First-principles data

Crystal, Case, Theory, Remark, Basal-plane static dielectric constant at fixed strain, Static dielectric constant along c at fixed strain
wurtzite-structure Al0.67Sc0.33N with 16.7% of its cation sites occupied by La, "(0001)-oriented film at +2% biaxial strain, single Al24Sc16La8N48 special quasirandom structure", r2SCAN meta-GGA, not checked against measurements, 13.58, 17.91
wurtzite AlN with Ca on 16.7% of the cation sites and Hf on 16.7% of the cation sites, "(0001) film at -2% biaxial strain, one quasi-random Al32Ca8Hf8N48 cell", DFT (PBEsol), not checked against measurements, 10.17, 12.31
wurtzite Al0.67Sc0.33N with Zn on 8.33% of the cation sites and Si on 8.33% of the cation sites, "stress-free, one quasi-random Al24Sc16Si4Zn4N48 cell", HSE06 hybrid DFT, -, 9.65, 13.57
"wurtzite AlN with In on 25% of the cation sites, with the dopants filling whole columns along c", "stress-free, Al36In12N48 cell", DFT-LDA, -, 9.06, 10.46
wurtzite AlN alloyed with Zn at 4.17% of the metal sites and O at 4.17% of the non-metal sites, "cell and ions relaxed to zero stress, single Al46Zn2N46O2 SQS cell", DFT-LDA, -, 8.14, 9.57
wurtzite-structure Al0.75Sc0.25N with 4.17% of its cation sites occupied by B, "cell and ions relaxed to zero stress, single Al34Sc12B2N48 SQS cell", DFT-LDA, -, 9.71, 13.10
wurtzite-structure GaN with 25% of its cation sites occupied by Sc, "(0001)-oriented film at +2% biaxial strain, single Ga36Sc12N48 special quasirandom structure", DFT (PBEsol), not checked against measurements, 11.53, 14.52
wurtzite polymorph of ZnO, "(0001)-oriented film, -1% biaxial strain", DFT-LDA, not checked against measurements, 9.23, 9.91
wurtzite polymorph of GaN, "(0001)-oriented film, -2% biaxial strain", DFT (PBEsol), not checked against measurements, 9.58, 10.91
wurtzite-type GaN with strontium substituted on 8.33% and titanium on 8.33% of the cation sites, "cell and ions relaxed to zero stress, single Ga40Sr4Ti4N48 SQS cell", HSE06 hybrid DFT, not checked against measurements, 10.71, 12.93
wurtzite AlN with Lu on 16.7% of the cation sites, "stress-free, one quasi-random Al40Lu8N48 cell", r2SCAN meta-GGA, -, 8.61, 10.72
Si-doped wurtzite Al0.75Sc0.25N with Si on 18.8% of cation sites and charge-compensating vacancies on 6.25% of cation sites, "cell and ions relaxed to zero stress, single Al24Sc12Si9N48 SQS cell", r2SCAN meta-GGA, -, 9.45, 16.55
wurtzite-type Al0.75Sc0.25N with calcium substituted on 2.08% and hafnium on 2.08% of the cation sites, "cell and ions relaxed to zero stress, single Al34Sc12HfCaN48 SQS cell", DFT (PBEsol), -, 9.82, 13.21
wurtzite-type GaN with magnesium substituted on 25% and tungsten on 8.33% of the cation sites, "cell and ions relaxed to zero stress, single Ga32Mg12W4N48 SQS cell", DFT-LDA, "not checked against measurements; the gap is narrow, which makes responses unsure", 11.68, 13.03
wurtzite-structure Al0.67Sc0.33N with 16.7% of its cation sites occupied by Y, "(0001)-oriented film at -1% biaxial strain, single Al24Sc16Y8N48 special quasirandom structure", DFT (PBEsol), not checked against measurements, 11.12, 15.95
wurtzite-type AlN with strontium substituted on 8.33% and germanium on 8.33% of the cation sites, "cell and ions relaxed to zero stress, single Al40Sr4Ge4N48 SQS cell", r2SCAN meta-GGA, -, 8.77, 11.24
wurtzite AlN alloyed with Hf at 2.08% of the metal sites and C at 2.08% of the non-metal sites, "cell and ions relaxed to zero stress, single Al47HfCN47 SQS cell", r2SCAN meta-GGA, -, 7.98, 10.21
wurtzite-type GaN with lithium substituted on 2.08% and titanium on 4.17% of the cation sites, "cell and ions relaxed to zero stress, single Ga45Ti2LiN48 SQS cell", DFT (PBEsol), not checked against measurements, 10.57, 11.90
wurtzite-structure Al0.75Sc0.25N with 8.33% of its cation sites occupied by Ga, "(0001)-oriented film at -2% biaxial strain, single Al32Sc12Ga4N48 special quasirandom structure", r2SCAN meta-GGA, not checked against measurements, 9.00, 11.04
wurtzite-type AlN with zinc substituted on 16.7% and hafnium on 16.7% of the cation sites, "(0001)-oriented film at 0% biaxial strain, single Al32Zn8Hf8N48 special quasirandom structure", r2SCAN meta-GGA, not checked against measurements, 9.51, 12.98
"w-AlN:La with La at 16.7% of cation sites, filling adjacent (0001) cation layers successively", "σ = 0, Al40La8N48 supercell", r2SCAN+rVV10, -, 12.19, 12.56
wurtzite-type AlN with zinc substituted on 4.17% and tantalum on 2.08% of the cation sites, "cell and ions relaxed to zero stress, single Al45Zn2TaN48 SQS cell", DFT (PBEsol), -, 8.61, 10.39
wurtzite Al0.75Sc0.25N with Y on 16.7% of the cation sites, "(0001) film at +3% biaxial strain, one quasi-random Al28Sc12Y8N48 cell", DFT-LDA, not checked against measurements, 11.24, 19.71
wurtzite-structure AlN with 41.7% of its cation sites occupied by Gd, "cell and ions relaxed to zero stress, single Al28Gd20N48 SQS cell", r2SCAN+rVV10, -, 11.68, 14.21